Compound	Space group	System	Functional	Remark	Result	experiment
LiNbO3-type SnZnO<sub>3</sub>	-	uniaxial strain ∥ [0001]: +1.5%	DFT (PBEsol)	-	computed smallest direct gap 1.184 eV	unstrained SnZnO3 (R3c): band gap 3.4 eV
ScSb2Se2S2Br	C2/m	+2% uniaxial strain along [010]	SevenNet-0+D3(BJ) (machine-learned potential)	without LO-TO splitting	highest zone-center phonon frequency 276 cm-1	-
MgZn2Ga2O6	R3m	-	r²SCAN+D3(BJ)	-	computed smallest direct gap 2.009 eV	-
In<sub>6</sub>P<sub>3</sub>As<sub>2</sub>Sb	Pmm2	-	DFT (r2SCAN)	-	lowest optical phonon at the zone centre (negative if imaginary) 35.96 cm⁻¹; mean lattice thermal conductivity at 300 K 15.20 W/(m K); mean lattice thermal conductivity at 300 K with a single isotope of each element 15.25 W/(m K)	-
V<sub>3</sub>Ti<sub>3</sub>C<sub>2</sub>N<sub>4</sub>	P3m1	-	DFT (LDA)	-	computed band gap 0.00 eV	-
HgPd<sub>5</sub>	C2/m	-	DFT (PBEsol)	-	volume 15.3 Å³/atom	-
Ga<sub>2</sub>CuRu	P4/mmm	-	PET-MAD-S 1.6 (machine-learned potential)	-	bulk modulus 154 GPa	-
LaAl2GaN4	Pmm2	-	DFT (PBEsol)	-	static dielectric constant 15.2	-
ZnPd<sub>8</sub>	I4/mmm	-	GFN1-xTB (tight binding)	-	elastic constant C44 29.30 GPa; Poisson's ratio (Hill average) 0.429; longitudinal speed of sound in a polycrystal 3.672 km/s; transverse speed of sound in a polycrystal 1.295 km/s; elastic Debye temperature 174.9 K	-
LaBaNO	R3m	(10-10) biaxial strain, ε = +0.5%	hybrid DFT (HSE06)	-	lattice constant c 19.13 Å; density 6.397 g/cm³; mean distance to the nearest neighbour 2.576 Å; shortest distance from O to its first shell of neighbours 2.646 Å; longest distance from O to its first shell of neighbours 2.758 Å; strain normal to the (10-10) plane -0.526 %	-
Mg5Se2Te3	I-4m2	-0.8% uniaxial strain along [001]	DFT (PBEsol)	-	energy relative to the unstrained cell 0.102 meV/atom; uniaxial stress, positive in tension -0.133 GPa	-
BiAuSrBa	F-43m	-	TM	-	hole mass (harmonic mean over directions) 0.181 m_e	-
TaV<sub>2</sub>MoC<sub>4</sub>	R3m	-	PET-OMat-S (machine-learned potential)	without LO-TO splitting	highest zone-center phonon frequency 671 cm-1	-
Ru<sub>2</sub>VTiSi<sub>4</sub>	P4/mmm	at the lattice parameters of TiVNi<sub>2</sub>Si<sub>4</sub>	optB86b-vdW	-	net magnetic moment 0.08 μB/atom	-
Au<sub>2</sub>AsPS<sub>8</sub>	C2	-	DFT (r2SCAN)	doubtful	static dielectric constant 9.4	-
In<sub>2</sub>Mg<sub>6</sub>Eu	P4/mmm	-	DFT (PBEsol)	without LO-TO splitting	highest zone-center phonon frequency 250 cm-1	-
AlIn<sub>4</sub>CuSe<sub>8</sub>	P-42m	-	HISS+SOC	-	computed band gap 1.73 eV	-
SrYInSnO6	R3	-	MACE-MPA-0 (machine-learned potential)	-	shear modulus (Hill average) 51.67 GPa; Young's modulus (Hill average) 136.2 GPa; elastic constant C11 220.7 GPa; elastic constant C12 104.7 GPa; elastic constant C13 80.00 GPa; elastic constant C33 168.0 GPa	-
CaIr2SiPb	I4mm	-	DFT (PBEsol)	-	volume 19.5 Å³/atom	-
CaZnGa6	P4/mmm	-	DFT (PBEsol)	-	volume 18.3 Å³/atom	-
Be<sub>4</sub>NaAs<sub>3</sub>	R-3m	-	DFT (r2SCAN)	-	volume 16.0 Å³/atom	-
Zn<sub>4</sub>PdHf	P4/mmm	-	DFT (PBEsol)	without LO-TO splitting	highest zone-center phonon frequency 195 cm-1	-
MgFe2SiP	I4mm	-	SevenNet-l3i5 (machine-learned potential)	without LO-TO splitting	highest zone-center phonon frequency 422 cm-1	-
V<sub>2</sub>SiSb<sub>3</sub>	P-4m2	-	HISS+SOC	-	computed band gap 0.00 eV	-